Compound, Symmetry, expt., Functional, Result
ordered MgSe0.4Te0.6, "I-4m2, tetragonal", -, vdW-DF-C09, single-crystal elastic constant C33 46.50 GPa; single-crystal elastic constant C44 19.37 GPa; Hill-averaged Poisson ratio 0.350; polycrystalline longitudinal sound velocity 4.063 km s⁻¹; polycrystalline transverse sound velocity 1.951 km s⁻¹; Debye temperature (elastic) 207.9 K
AgCu8, "I4/mmm, tetragonal", -, PBEsol, single-crystal elastic constant C33 197.7 GPa; single-crystal elastic constant C44 82.78 GPa; Hill-averaged Poisson ratio 0.349; polycrystalline longitudinal sound velocity 4.945 km s⁻¹; polycrystalline transverse sound velocity 2.381 km s⁻¹; Debye temperature (elastic) 348.6 K
ReAlGe, P4/nmm, -, PBEsol, single-crystal elastic constant C33 398.7 GPa; single-crystal elastic constant C44 176.7 GPa; Hill-averaged Poisson ratio 0.195; polycrystalline longitudinal sound velocity 6.099 km s⁻¹; polycrystalline transverse sound velocity 3.755 km s⁻¹; Debye temperature (elastic) 509.1 K
MnHfBr6, R-3, -, PBEsol, single-crystal elastic constant C33 57.12 GPa; single-crystal elastic constant C44 20.72 GPa; Hill-averaged Poisson ratio 0.198; polycrystalline longitudinal sound velocity 2.951 km s⁻¹; polycrystalline transverse sound velocity 1.810 km s⁻¹; Debye temperature (elastic) 196.9 K
BaO, "P63/mmc, hexagonal", "BaO (rock salt, Fm-3m): Poisson's ratio = 0.287 (296 K, adiabatic, Hill average of single-crystal constants, ultrasonic pulse)", PBEsol, single-crystal elastic constant C33 114.2 GPa; single-crystal elastic constant C44 26.94 GPa; Hill-averaged Poisson ratio 0.392
AsCdCu, "P63mc, hexagonal", -, HSEsol, single-crystal elastic constant C33 105.2 GPa; single-crystal elastic constant C44 11.94 GPa; Hill-averaged Poisson ratio 0.348; polycrystalline longitudinal sound velocity 3.880 km s⁻¹; polycrystalline transverse sound velocity 1.875 km s⁻¹; Debye temperature (elastic) 230.2 K
PtZnZr, "P-62m, hexagonal", -, PBEsol, single-crystal elastic constant C33 176.0 GPa; single-crystal elastic constant C44 73.20 GPa; Hill-averaged Poisson ratio 0.348; polycrystalline longitudinal sound velocity 4.549 km s⁻¹; polycrystalline transverse sound velocity 2.194 km s⁻¹; Debye temperature (elastic) 285.8 K
SiTiV, "P4/nmm, tetragonal", -, PBEsol, "single-crystal elastic constant C33 350.5 GPa; single-crystal elastic constant C44 80.13 GPa; ħω_p (directional average) 3.834 eV; ħω_p,ab 4.263 eV; c-axis Drude plasma frequency 2.785 eV; ⟨ρλ⟩ (orientational average) 11.42 10⁻¹⁶ Ω m²"